{"compound": "w-indium mononitride", "system": "La_In, neutral charge state", "method": "DFT-r2SCAN", "La displacement from the ideal lattice site [Å]": 0.04}